Relaxed structures from a DFT study of these cases:
- atomic S on the Si-terminated Mo3Si(110) surface; 1.5 S atoms/nm²
- subsurface interstitial S under the Si-terminated Mo3Si(110) surface; 1.5 S atoms/nm²
- inward diffusion of S at the Si-terminated Mo3Si(110) surface; 1.5 S atoms/nm²
- outward diffusion of S at the Si-terminated Mo3Si(110) surface; 1.5 S atoms/nm²
- the transition state for diffusion of S into the Si-terminated Mo3Si(110) surface; 1.5 S atoms/nm²

They can include metastable forms, forms that only their symmetry keeps from distorting, and reference structures, such as a clean host or a free molecule. Many lattices were held, and may come from another functional. Learned potentials proposed many of the starting structures, and made any amorphous part.

A slab (36 Mo, 1 S and 16 Si atoms), relaxed in rev-vdW-DF2 with the first 16 atoms held:
53
Lattice="8.4742 0 0 -2.8247 7.9895 0 0 0 23.9" pbc="T T F"
Si 0 0 5.5
Si 4.237 0 5.5
Si -1.412 3.995 5.5
Si 2.825 3.995 5.5
Mo 6.356 1.498 6.365
Mo 0.706 2.497 6.365
Mo 0.706 5.493 6.365
Mo 3.531 6.491 6.365
Mo 2.119 0 7.23
Mo 3.531 1.997 7.23
Mo 4.943 3.995 7.23
Mo -2.119 5.992 7.23
Mo 7.768 0.499 8.095
Mo -0.706 3.495 8.095
Mo 2.119 4.494 8.095
Mo 2.119 7.49 8.095
Si 1.412 1.998 8.929
Si 5.651 1.997 8.932
Si 0.001 5.991 8.93
Si 4.236 5.992 8.93
Mo 3.51 0.516 9.836
Mo 3.547 3.486 9.839
Mo 6.338 4.505 9.836
Mo -2.102 7.475 9.833
Mo 6.357 0.003 10.668
Mo -0.699 1.998 10.668
Mo 0.709 3.993 10.669
Mo 2.117 5.996 10.659
Mo 4.951 2.498 11.548
Mo -0.696 6.484 11.544
Mo 2.107 1.507 11.556
Mo 4.941 5.496 11.55
Si 4.254 0.001 12.407
Si -1.4 3.993 12.419
Si 2.823 3.994 12.422
Si 5.648 7.987 12.411
Mo 6.442 1.46 13.27
Mo 0.629 2.561 13.315
Mo 0.784 5.437 13.267
Mo 3.445 6.528 13.272
Mo 3.544 1.982 14.108
Mo 4.944 3.976 14.132
Mo 6.349 5.967 14.1
Mo -0.693 7.961 14.069
Mo 7.817 0.396 15.047
Mo 2.179 4.404 15.113
Mo 2.056 7.532 15.08
Mo -0.75 3.582 15.16
Si 1.405 1.851 15.649
Si 0.045 6.021 15.629
Si 5.731 1.937 15.66
Si 4.16 5.996 15.66
S 0.939 3.432 17.048

A slab (36 Mo, 1 S and 16 Si atoms), relaxed in rev-vdW-DF2 with the first 16 atoms held:
53
Lattice="8.4742 0 0 -2.8247 7.9895 0 0 0 23.9" pbc="T T F"
Si 0 0 5.5
Si 4.237 0 5.5
Si -1.412 3.995 5.5
Si 2.825 3.995 5.5
Mo 6.356 1.498 6.365
Mo 0.706 2.497 6.365
Mo 0.706 5.493 6.365
Mo 3.531 6.491 6.365
Mo 2.119 0 7.23
Mo 3.531 1.997 7.23
Mo 4.943 3.995 7.23
Mo -2.119 5.992 7.23
Mo 7.768 0.499 8.095
Mo -0.706 3.495 8.095
Mo 2.119 4.494 8.095
Mo 2.119 7.49 8.095
Si 1.406 1.999 8.933
Si 5.652 1.995 8.932
Si 0.004 5.991 8.934
Si 4.232 5.997 8.925
Mo 3.508 0.51 9.836
Mo 3.55 3.483 9.836
Mo 6.339 4.512 9.823
Mo -2.105 7.479 9.828
Mo 7.765 1.995 10.689
Mo 0.713 3.994 10.668
Mo 2.124 5.992 10.667
Mo 3.527 7.989 10.678
Mo 4.953 2.482 11.546
Mo 4.941 5.5 11.537
Mo 2.104 1.509 11.552
Mo -0.699 6.487 11.554
Si -1.372 3.98 12.394
Si 2.826 3.99 12.413
Si 1.404 7.987 12.423
Si 5.643 7.988 12.418
Mo 6.404 1.428 13.297
Mo 0.656 2.543 13.339
Mo 0.774 5.461 13.258
Mo 3.452 6.508 13.285
Mo 4.988 3.989 14.022
Mo 3.561 1.999 14.109
Mo -2.088 6.001 14.077
Mo -0.678 7.973 14.099
Mo 7.837 0.459 15.036
Mo -0.877 3.622 15.002
Mo 2.18 4.384 15.07
Mo 2.066 7.511 15.068
S 1.333 1.956 15.619
Si 5.694 1.941 15.744
Si 0.061 5.946 15.667
Si 4.205 6.026 15.667
Si 4.136 3.616 16.522

A slab (36 Mo, 1 S and 16 Si atoms), relaxed in rev-vdW-DF2 with the first 16 atoms held:
53
Lattice="8.4742 0 0 -2.8247 7.9895 0 0 0 23.9" pbc="T T F"
Si 0 0 5.5
Si 4.237 0 5.5
Si -1.412 3.995 5.5
Si 2.825 3.995 5.5
Mo 6.356 1.498 6.365
Mo 0.706 2.497 6.365
Mo 0.706 5.493 6.365
Mo 3.531 6.491 6.365
Mo 2.119 0 7.23
Mo 3.531 1.997 7.23
Mo 4.943 3.995 7.23
Mo -2.119 5.992 7.23
Mo 7.768 0.499 8.095
Mo -0.706 3.495 8.095
Mo 2.119 4.494 8.095
Mo 2.119 7.49 8.095
Si 1.408 2 8.934
Si 5.65 1.992 8.931
Si 0.009 5.99 8.934
Si 4.229 6 8.94
Mo 3.509 0.508 9.835
Mo 3.557 3.49 9.825
Mo 6.348 4.502 9.824
Mo -2.103 7.473 9.823
Mo 6.347 0.007 10.681
Mo 7.756 2.01 10.683
Mo 0.703 3.994 10.683
Mo 2.115 5.991 10.685
Mo 2.08 1.532 11.517
Mo 4.956 5.491 11.545
Mo -0.7 6.469 11.545
Mo 4.932 2.488 11.553
Si 0.025 0.022 12.384
Si 2.834 3.967 12.434
Si 7.053 4.005 12.469
Si 1.346 7.966 12.454
Mo 3.516 6.528 13.213
Mo 6.377 1.435 13.313
Mo 0.623 2.574 13.317
Mo 0.802 5.453 13.294
Mo 3.388 1.834 14.058
Mo 4.93 3.979 14.079
Mo -2.026 6.139 14.085
S 1.736 0.22 14.815
Mo 2.263 4.485 15.033
Mo 7.787 0.513 15.09
Mo -0.821 3.571 15.087
Mo 2.131 7.502 15.075
Si 4.297 6.014 15.599
Si 5.536 1.989 15.715
Si 0.124 5.959 15.747
Si 1.285 2.313 15.956
Mo 3.32 0.591 16.477

A slab (36 Mo, 1 S and 16 Si atoms), relaxed in rev-vdW-DF2 with the first 16 atoms held:
53
Lattice="8.4742 0 0 -2.8247 7.9895 0 0 0 23.9" pbc="T T F"
Si 0 0 5.5
Si 4.237 0 5.5
Si -1.412 3.995 5.5
Si 2.825 3.995 5.5
Mo 6.356 1.498 6.365
Mo 0.706 2.497 6.365
Mo 0.706 5.493 6.365
Mo 3.531 6.491 6.365
Mo 2.119 0 7.23
Mo 3.531 1.997 7.23
Mo 4.943 3.995 7.23
Mo -2.119 5.992 7.23
Mo 7.768 0.499 8.095
Mo -0.706 3.495 8.095
Mo 2.119 4.494 8.095
Mo 2.119 7.49 8.095
Si 1.418 2.006 8.913
Si 5.612 1.99 8.92
Si 0.016 5.963 8.95
Si 4.229 5.988 8.955
Mo 3.549 0.485 9.839
Mo -2.021 7.388 9.791
Mo 3.551 3.471 9.851
Mo 6.307 4.52 9.854
Mo 7.617 2.204 10.547
Mo 0.715 4.023 10.687
Mo 2.12 5.984 10.718
Mo 3.506 7.967 10.673
Mo 2.214 1.526 11.548
Mo 4.937 2.447 11.62
Mo 4.904 5.384 11.643
S 0.109 0.521 11.689
Mo -0.689 6.409 11.652
Si 2.794 3.908 12.482
Si 7.022 3.928 12.506
Si 1.399 7.921 12.485
Mo 6.378 1.33 13.387
Mo 0.597 2.469 13.355
Mo 0.75 5.3 13.394
Mo 3.299 6.362 13.421
Si 5.477 7.406 13.36
Mo 3.474 1.854 14.197
Mo 4.88 3.826 14.231
Mo -0.646 7.787 14.329
Mo 6.465 5.623 14.488
Mo -0.784 3.352 15.22
Mo 2.16 4.264 15.216
Mo 1.994 7.418 15.247
Mo 7.707 0.377 15.433
Si 5.621 1.839 15.761
Si 1.33 1.853 15.759
Si 4.134 5.881 15.821
Si 0.144 5.748 15.872

A slab (36 Mo, 1 S and 16 Si atoms), relaxed in rev-vdW-DF2 with the first 16 atoms held:
53
Lattice="8.4742 0 0 -2.8247 7.9895 0 0 0 23.9" pbc="T T F"
Si 0 0 5.5
Si 4.237 0 5.5
Si -1.412 3.995 5.5
Si 2.825 3.995 5.5
Mo 6.356 1.498 6.365
Mo 0.706 2.497 6.365
Mo 0.706 5.493 6.365
Mo 3.531 6.491 6.365
Mo 2.119 0 7.23
Mo 3.531 1.997 7.23
Mo 4.943 3.995 7.23
Mo -2.119 5.992 7.23
Mo 7.768 0.499 8.095
Mo -0.706 3.495 8.095
Mo 2.119 4.494 8.095
Mo 2.119 7.49 8.095
Si 1.415 2.004 8.919
Si 5.691 2.016 8.932
Si -0.008 5.953 8.935
Si 4.225 5.969 8.899
Mo 3.526 0.498 9.807
Mo 3.589 3.453 9.808
Mo -2.076 7.495 9.812
Mo 6.283 4.554 9.932
Mo 2.142 5.989 10.637
Mo 3.546 7.98 10.648
Mo -0.659 1.975 10.674
Mo 0.754 3.97 10.663
Mo 2.203 1.519 11.537
Mo 5.023 2.436 11.506
Mo -0.606 6.498 11.548
S 5.43 5.997 11.625
Si 2.978 4.002 12.35
Si -1.313 3.888 12.424
Si 1.528 7.945 12.397
Si 0.156 0.245 12.513
Mo 0.837 5.452 13.197
Mo 3.611 6.391 13.182
Mo 6.508 1.412 13.279
Mo 0.792 2.615 13.351
Mo 3.655 1.937 14.047
Mo -2.002 5.949 14.037
Mo 5.092 3.924 14.104
Mo -0.577 7.966 14.114
Mo 2.339 4.398 14.985
Mo 2.186 7.47 14.987
Mo 7.969 0.432 15.067
Mo -0.675 3.543 15.083
Si 0.169 5.928 15.625
Si 5.835 1.88 15.702
Si 4.324 5.975 15.664
Si 1.544 2.012 15.774
Mo 3.855 3.331 16.426

A slab (36 Mo, 1 S and 16 Si atoms), relaxed in rev-vdW-DF2 with the first 16 atoms held:
53
Lattice="8.4742 0 0 -2.8247 7.9895 0 0 0 23.9" pbc="T T F"
Si 0 0 5.5
Si 4.237 0 5.5
Si -1.412 3.995 5.5
Si 2.825 3.995 5.5
Mo 6.356 1.498 6.365
Mo 0.706 2.497 6.365
Mo 0.706 5.493 6.365
Mo 3.531 6.491 6.365
Mo 2.119 0 7.23
Mo 3.531 1.997 7.23
Mo 4.943 3.995 7.23
Mo -2.119 5.992 7.23
Mo 7.768 0.499 8.095
Mo -0.706 3.495 8.095
Mo 2.119 4.494 8.095
Mo 2.119 7.49 8.095
Si 1.411 2.011 8.934
Si 5.644 2.005 8.947
Si 0.023 5.975 8.917
Si 4.227 5.986 8.933
Mo 3.512 0.519 9.834
Mo 3.556 3.479 9.849
Mo 6.339 4.505 9.838
Mo -2.073 7.458 9.767
Mo 6.337 0.006 10.664
Mo 7.759 2.007 10.682
Mo 0.701 3.997 10.687
Mo 2.109 5.994 10.671
Mo -0.684 6.478 11.519
Mo 2.106 1.523 11.551
Mo 4.98 2.489 11.625
Mo 4.919 5.493 11.55
Si 5.647 7.943 12.156
Si 4.259 0.057 12.413
Si 2.817 3.998 12.409
Si 7.035 3.988 12.457
Mo 0.633 2.571 13.31
Mo 0.78 5.447 13.265
Mo 3.396 6.529 13.261
Mo 6.461 1.435 13.483
Mo 2.192 0.021 14.038
Mo 4.857 4.084 14.143
Mo 6.323 6.037 14.073
Mo 3.455 2.086 14.155
S -0.112 0.371 14.509
Mo 2 7.636 15.042
Mo -0.893 3.608 15.071
Mo 2.138 4.51 15.113
Si 0.02 5.997 15.623
Si 4.07 6.212 15.746
Si 5.446 2.169 15.784
Si 1.195 2.176 15.864
Mo 7.318 0.828 16.393

A slab (36 Mo, 1 S and 16 Si atoms), relaxed in rev-vdW-DF2 with the first 16 atoms held:
53
Lattice="8.4742 0 0 -2.8247 7.9895 0 0 0 23.9" pbc="T T F"
Si 0 0 5.5
Si 4.237 0 5.5
Si -1.412 3.995 5.5
Si 2.825 3.995 5.5
Mo 6.356 1.498 6.365
Mo 0.706 2.497 6.365
Mo 0.706 5.493 6.365
Mo 3.531 6.491 6.365
Mo 2.119 0 7.23
Mo 3.531 1.997 7.23
Mo 4.943 3.995 7.23
Mo -2.119 5.992 7.23
Mo 7.768 0.499 8.095
Mo -0.706 3.495 8.095
Mo 2.119 4.494 8.095
Mo 2.119 7.49 8.095
Si 1.412 2 8.927
Si 5.65 1.998 8.931
Si 0.003 5.988 8.93
Si 4.235 5.993 8.931
Mo 3.507 0.508 9.83
Mo 3.554 3.481 9.837
Mo 6.343 4.512 9.837
Mo -2.105 7.478 9.835
Mo 6.349 0.005 10.67
Mo -0.707 1.998 10.661
Mo 0.71 3.991 10.663
Mo 2.118 5.992 10.669
Mo 2.101 1.504 11.54
Mo 4.94 5.501 11.544
Mo -0.71 6.491 11.549
Mo 4.968 2.479 11.552
Si 8.433 0.029 12.414
Si -1.405 3.982 12.406
Si 2.825 3.995 12.401
Si 1.42 7.989 12.406
Mo 0.643 2.557 13.296
Mo 0.776 5.428 13.256
Mo 3.449 6.536 13.282
Mo 6.428 1.464 13.372
Mo 3.507 1.999 14.048
Mo 4.933 4.032 14.075
Mo 6.356 5.983 14.111
Mo -0.701 7.982 14.072
Mo 8.009 0.368 15.102
Mo -0.837 3.505 15.119
Mo 2.198 4.468 15.06
Mo 2.045 7.556 15.052
S 5.53 2.012 15.588
Si 0.076 5.932 15.639
Si 1.488 2.034 15.675
Si 4.177 6.039 15.671
Si -0.401 1.964 17.12

A slab (36 Mo, 1 S and 16 Si atoms), relaxed in rev-vdW-DF2 with the first 16 atoms held:
53
Lattice="8.4742 0 0 -2.8247 7.9895 0 0 0 23.9" pbc="T T F"
Si 0 0 5.5
Si 4.237 0 5.5
Si -1.412 3.995 5.5
Si 2.825 3.995 5.5
Mo 6.356 1.498 6.365
Mo 0.706 2.497 6.365
Mo 0.706 5.493 6.365
Mo 3.531 6.491 6.365
Mo 2.119 0 7.23
Mo 3.531 1.997 7.23
Mo 4.943 3.995 7.23
Mo -2.119 5.992 7.23
Mo 7.768 0.499 8.095
Mo -0.706 3.495 8.095
Mo 2.119 4.494 8.095
Mo 2.119 7.49 8.095
Si 1.41 2 8.934
Si 5.652 1.994 8.927
Si 0.003 5.988 8.936
Si 4.233 5.993 8.932
Mo 3.512 0.507 9.831
Mo 3.548 3.477 9.826
Mo 6.336 4.504 9.83
Mo -2.098 7.474 9.831
Mo 6.361 0.002 10.663
Mo -0.705 1.998 10.662
Mo 0.701 3.998 10.681
Mo 2.119 5.993 10.672
Mo 4.946 2.495 11.546
Mo 4.94 5.499 11.545
Mo 2.111 1.499 11.554
Mo -0.71 6.481 11.563
Si 2.815 4.005 12.402
Si 7.052 4.013 12.438
Si 1.415 7.983 12.41
Si 5.649 7.969 12.423
Mo 6.442 1.458 13.263
Mo 0.638 2.54 13.251
Mo 0.763 5.433 13.312
Mo 3.46 6.548 13.255
Mo 2.105 0.01 14.087
Mo 3.517 1.993 14.1
Mo 4.919 3.984 14.074
Mo 6.345 5.993 14.237
Mo 7.814 0.486 15.073
Mo -0.834 3.496 15.084
Mo 2.219 4.42 15.058
Mo 2.072 7.577 15.078
Si 1.34 2.039 15.648
Si 5.667 1.964 15.645
Si 4.112 6.063 15.644
Si 0.25 6.028 15.738
S -1.541 5.283 16.637
